Computed values

HSE06 gives Sn on Hf's site next to Zr on Hf's site in monoclinic HfO2 [P21/c] (charge -1, spin 1/2, about C1 symmetry, nucleus: O with 3 Hf at 2.12 to 2.19 Å and 1 Sn at 2.31 Å, 2.31 Å from the atom with the most spin) (remark: this charge is never the stable one) a smallest-magnitude principal value of the ¹⁷O hyperfine tensor of -92.6 MHz, a ¹⁷O HFC principal value Aii (second largest in magnitude) of -92.9 MHz, a ¹⁷O principal hyperfine coupling constant (largest in magnitude) of -129 MHz and an A_iso^core(¹⁷O) of 8.44 MHz.

HSE06 on r²SCAN geometries gives an O atom (bonded to 3 In and 1 Zn; 3.38 Å from the defect) at an O vacancy (charge +2; the missing O was bonded to 3 In; nearest metals In at 2.0 Å, In at 2.0 Å, In at 2.2 Å, In at 3.4 Å and In at 3.4 Å) in amorphous In-Zn oxide (In:Zn = 2:1) (remark: such values missed their lab check; a learned potential made the glass) an electric quadrupole coupling constant C_Q of the O-17 nucleus of 5.18 MHz.

r²SCAN ΔSCF on r²SCAN+rVV10 geometries gives a Si atom (bonded to 4 O) of intact adsorbed Si(OEt)4 on O(2×1)/Mo(110) with threefold-hollow adsorption at θ_O = 0.5 (surface coverage 0.89 nm⁻²) (remark: its lab check passed, but had no case like this; at best metastable, as a reacted form is lower) an EB(Si 2p3/2) (EF = 0, calibrated to one experimental line) of 103.01 eV.

ωB97M-V//r²SCAN+rVV10 predicts that the reaction OH* + MeSO3H → O3SMe* + H2O (surface group's replacement) on hydroxylated MgO(111) with 13.1 μ-OH per nm² (cell cross-section 0.91 nm² parallel to the surface) (remark: not checked against measurements; a higher saddle may lie on the way; a lower path may exist; the saddle covers only a later part of the step; the saddle covers only part of the step; the saddle may be that of another motion) has a reverse activation energy, taken as the largest rise from a minimum to a saddle point of 1.14 eV.

DD-RSH-CAM predicts that Be on Cd's site in wurtzite CdSe [P63mc] (remark: spin-orbit coupling matters here, and is left out; a charge may not be stable) has an E(+2/0) - E_VBM of 0.06 eV and an E_CBM - E(+2/0) of 2.05 eV.

r²SCAN-D4 on a saddle from the learned potential OrbMol-v2 gives the gas-phase protolysis RhF6 + (CH3)2NNH2 → Rh(CH3N(CH3)NH)F5 + HF (remark: not checked against measurements; DFT didn't confirm this saddle) a transition-state electronic energy relative to the separated reactants (quartet path) of -161.2 kJ/mol.

optB86b-vdW on r²SCAN geometries gives In impurity in NiSi2 [Fm-3m] (Δμi ≤ 0 and vacancy E_f ≥ 0 as the only bounds on the rich limits, no limits from other compounds) (remark: the same calculation in r2SCAN missed its lab check; this route is in doubt) an activation energy for Si-vacancy-mediated diffusion at equilibrium under Ni-rich conditions, referenced to the most stable site of 1.10 eV and an equilibrium activation energy for diffusion by the Si vacancy mechanism, relative to its most stable site (Si-rich limit) of 1.59 eV.

r²SCAN+rVV10//rev-vdW-DF2 gives SiH3SiHSiH2/CoSi2(110) with mixed Co/Si termination (remark: the same calculation in rev-vdW-DF2 missed its lab check; some starts fell apart, so it may be short-lived) a formation energy w.r.t. SiH4(g) + H2(g) of -1.97 eV.

HSE06 on r²SCAN geometries predicts that an H atom (of a hydroxyl; nearest O at 0.974 and 2.02 Å; its O has In at 2.20 Å (which has 6 O), In at 2.22 Å (6 O)) at interstitial H (charge +1; as a hydroxyl; nearest metals Ga at 2.6 Å, In at 2.7 Å, In at 2.7 Å, Zn at 3.2 Å and Ga at 3.2 Å) in non-crystalline In–Ga–Zn oxide with [In]:[Ga]:[Zn] = 2:3:1 (remark: such values missed their lab check, which had only other elements; a learned potential made the glass; includes a lasting rearrangement of the glass) has a quadrupolar coupling C_Q(²H) of 0.275 MHz and an EFG asymmetry parameter η of 0.06.

r²SCAN-D4//ωB97X-D3(BJ) predicts that the entrance-channel complex of the gas-phase InCl3 + Si2Cl6 → In(SiCl3)Cl2 + SiCl4 silylation (singlet state) (remark: not checked against measurements) has an enthalpy relative to the separated reactants at 298 K of -25.1 kJ mol⁻¹.

PW6B95-D3(BJ)//ωB97X-D3(BJ) predicts that gaseous Re(SiCl3)Cl4 (remark: the singlet is spin-contaminated, so the true gap may be twice this; strong spin-orbit coupling is left out) has a ΔEST (singlet minus triplet) of 26.1 kJ mol⁻¹.

r2SCAN predicts that Re_Ga in 3C-GaP (lowest formation energy configuration for each q) (remark: not checked against measurements) has a defect relaxation volume for q = 0 of -1.5 Å³, a dE_f/dε for biaxial strain in the (001) plane, tension positive, q = 0 of 10 meV/% and a dE_f/dε (uniaxial stress ∥ [110], tensile ε > 0, q = 0) of 5 meV/%.